Calculated properties

According to DFT (r2SCAN), BaMg₄AuZn₂ (R-3m) has a width of the hyperbolic region of 0.00 eV and an average interband ε₂ between 800 and 2500 nm of 44.

At the DFT (r2SCAN) level, AgMgF₃ (Pnma) shows a mean Bader effective charge QB of Ag of 0.79 e, a mean Bader effective charge QB of Mg of 1.79 e and a mean Bader effective charge QB of F of -0.86 e.

At the r2SCAN+U shifted to the HSE06 gap level, MgNiF₄ (I4₁md) shows a real part of the refractive index at 589 nm with the electric field perpendicular to c of 1.47 and a real part of the refractive index for E ∥ c at 589 nm of 1.49.

At the DFT (r2SCAN) level, Hf₄Ir₇Si₆ (Im-3m) shows a mean Bader effective charge QB of Hf of 1.90 e, a mean Bader effective charge QB of Ir of -1.51 e and a mean Bader effective charge QB of Si of 0.49 e.

At the hybrid DFT (HSE06) level, Mg₂ZnF₆ (P-3m1) shows a theoretical Eg of 7.96 eV.

At the r2SCAN+rVV10 level, Ba₂Au₄BiSb₃ (P-4m2) shows a number of electrons in occupied 6p states per Bi atom of 3.6, an EF-referenced center of mass of the occupied Bi 6p partial DOS of -3.24 eV, a number of electrons in occupied 5s states per Sb atom of 1.8, an EF-referenced center of mass of the occupied Sb 5s partial DOS of -9.57 eV, a number of electrons in occupied 5p states per Sb atom of 3.9 and an EF-referenced center of mass of the occupied Sb 5p partial DOS of -3.26 eV.

According to r2SCAN shifted to the HSE06 gap, K₃CaMg₂H₉ (P-3m1) has a direct absorption onset at α = 1 μm⁻¹ of 4.61 eV, a theoretical E_onset − Eg of 0.28 eV, a direct absorption onset at α = 10 μm⁻¹ of 5.33 eV, a direct optical absorption coefficient α at λ = 589 nm of 0.00 per μm and an ideal solar cell efficiency η (thickness L = 0.5 μm, direct absorption) of 0.0 %.

According to r2SCAN shifted to the HSE06 gap, RbBeCrS₃ (Cmcm) has a real part of the refractive index for E ∥ a at 589 nm of 2.68, a refractive index for 589 nm light polarised parallel to the b-axis of 2.33 and a real part of the refractive index for E ∥ c at 589 nm of 2.80.

At the DFT (r2SCAN) level, La₂Th (I4/mmm) shows a ratio of absorption cross-section to particle volume for a small sphere suspended in water at wavelengths of 400 to 700 nm of 10 μm²/μm³ and a ratio of absorption cross-section to particle volume for a small sphere suspended in water at wavelengths of 700 to 1350 nm of 2.6 μm²/μm³.

According to r2SCAN+rVV10, ordered CsTe₀.₅S₁.₅ (P2₁/c) has an occupied S 3p band centre relative to the VBM of -1.27 eV.

At the DFT (r2SCAN) level, NiPd3Ga4 (R3) shows a bulk resistivity times mean free path along the axis where the product is largest of 17.6 ×10⁻¹⁶ Ω m².

At the DFT (r2SCAN) level, La₂RhPt₃Ga₄ (P-4m2) shows an average Bader volume of La of 21.1 Å3, an average Bader volume of Rh of 20.1 Å3, an average Bader volume of Pt of 24.6 Å3 and an average Bader volume of Ga of 14.1 Å3.

According to hybrid DFT (HSE06), Rb₃Dy₂TmO₆ (C2/m) (remark: 4f levels left out) has a theoretical smallest direct band-gap energy Eg,dir of 5.20 eV.

According to DFT (r2SCAN), CdSO₃ (P2₁/c) has a number of electrons in occupied 4d states per Cd atom of 10, an occupied Cd 4d band centre relative to the VBM of -6.98 eV, a number of electrons in occupied 3p states per S atom of 2.1, an occupied S 3p band centre relative to the VBM of -5.46 eV, a number of electrons in occupied 2p states per O atom of 5.0 and an occupied O 2p band centre relative to the VBM of -3.75 eV.

At the r2SCAN+rVV10 level, RbOsHBr₆ (P1) shows a ΔE to next VB (same spin) of 0.38 eV.

At the r2SCAN+rVV10 level, CeH₂Cl₆ (C2/c) shows a number of electrons in occupied 5d states per Ce atom of 2.0, a number of electrons in occupied 4f states per Ce atom of 0.9, an occupied Ce 4f band centre relative to the VBM of -0.88 eV, a number of electrons in occupied 1s states per H atom of 0.4, an occupied H 1s band centre relative to the VBM of -4.50 eV and a number of electrons in occupied 3p states per Cl atom of 5.3.